Calculated properties

r2SCAN meta-GGA gives phosphorus on a molybdenum site at a coherent twin boundary (CTB) on (112) in molybdenum (space group Im-3m) (remark: not checked against measurements) an E_seg at the site nearest the fault plane, negative for binding of -0.147 eV and an E_seg at the most stable site near the fault, negative for binding of -0.458 eV.
r2SCAN meta-GGA gives an O atom (bonded to 1 In, 1 Ga and 2 Zn; 2.97 Å from the defect) at interstitial H (charge -1; as H on metal; nearest metals Zn at 1.7 Å, In at 1.9 Å, Zn at 2.8 Å, Zn at 2.9 Å and Zn at 3.2 Å) in In-Ga-Zn oxide (amorphous, 1:3:6 metal atomic ratio) (remark: not checked against measurements; a learned potential made the glass; usually not the lowest form at this charge; without the cell's charged background, about 0.2 eV higher per unit of positive charge; with the core hole its sign may differ) an initial-state O 1s core-level shift (CLS) from the mean O binding energy in the defect-free film of -0.25 eV and an initial-state contribution to the O 1s binding energy shift, referenced to the same atom with no defect present of -0.24 eV.
DD-r2SCAN gives a substitutional nickel dopant in cubic diamond (carbon) (ground-state structure at each charge state q) a relaxation volume at charge +1, Fermi level at the top of the valence band of 7.6 Å^3, a relaxation volume for q = +1, E_F at the CBM of 8.5 Å^3, a minimum dE_f/dε over defect orientations for biaxial tensile strain in the (001) plane, q = +1, E_F at the VBM of -460 meV/%, a biaxial strain coefficient of the defect formation energy ((001) plane, tensile positive), highest value over all orientations, charge state +1, Fermi energy at the valence-band edge of -367 meV/%, a rate of change of the formation energy with uniaxial-stress tensile strain along [110], q = +1, Fermi energy at the valence band edge, lowest value over orientations of -307 meV/% and a maximum strain derivative of the defect formation energy over orientations, uniaxial tension along [110], charge state +1, Fermi level at the VBM of -149 meV/%.
r2SCAN+rVV10 gives anatase TiO2 with 4 Zr for Ti in 8 formula units (one quasi-random cell, stress-free, space group P21, the ideal anatase cell's axes a ≤ b) (remark: not checked against measurements; functionals disagree on how polar it is; the cell is polar, so this may be a frozen ferroelectric's response; includes local shifts around the defects) a P_ionic from formal oxidation states of 3.3 μC/cm².
PBE0-D3(BJ)/SMD//B3LYP-D4 with no outer waters gives the aqueous equilibrium [Cu(H2O)4]⁺ + C4H13N3 ⇌ [Cu(C4H13N3)(H2O)]⁺ + 3 H2O (ligand, in any protonation state: diethylenetriamine) (remark: the same calculation in ωB97M-V/SMD missed its lab check; the method's mean absolute error on like measurements is 8.8 log units) a decadic logarithm of the complexation constant at 25 °C of 18.1.
r2SCAN+rVV10 gives a shorted FeCAP made of (001)-oriented Pca21 HfO2 and (0001)-oriented, molybdenum-terminated MoN electrodes (film: 8 cation layers, single domain, electrodes: NiAs-type MoN strained to film, interfaces: abrupt, polarization reference: cubic fluorite) (remark: not checked against measurements; the electrode is strained by up to 5.7%) a polarization along the film normal for the mid-film structure at zero electric field, with respect to cubic fluorite of 59.4 μC/cm², an electric flux density D at mid-thickness of the film of 60.4 μC/cm² and a mid-film strain along the film normal, referenced to bulk with identical in-plane lattice constants of -0.2 %.
harmonic transition-state theory on r2SCAN+rVV10//rev-vdW-DF2 predicts that breakdown of CH2CC(C)CHCHC already adsorbed on Ni/Si-terminated NiSi(111) into CH2CCCHCHC* and adsorbed C (remark: the same calculation in rev-vdW-DF2 missed its lab check on barriers; the surface itself rearranges) has a log₁₀(k_−1/s⁻¹), reverse step, per site with θ = 1 for each reacting adsorbate, T = 300 °C of -0.8.
rev-vdW-DF2 predicts that the band of the Si-Cl stretch of Cl bonded to Si (mixed with the motion of the slab's own bonds; one mode per cell) at the reacting site before the step Cl* + H* → HCl(g) (at neighbouring atoms of two dimers in one row (Si-Cl and Ge-H)) on otherwise bare Si(001)-2×1 (cell covering 2.4 square nanometres) has a harmonic wavenumber of 497 cm^-1.